Bi₂Sr₂O₂Te₃(010) surface (C2/m), 4.2 Å slab
functional: DFT-r2SCAN
ionisation energy: 5.05 eV

Al₄PAs₃(112̄0) surface (P3m1), 4.0 Å slab
functional: WC
ionisation energy: 5.79 eV

IrRb₄O₄(010) surface (C2/m), 6.5 Å slab
functional: DFT-HSE06
ionisation energy: 2.12 eV

ZnCdSSe(010) surface (Pm), 14.1 Å slab
functional: DFT-HSE06
ionisation energy: 6.37 eV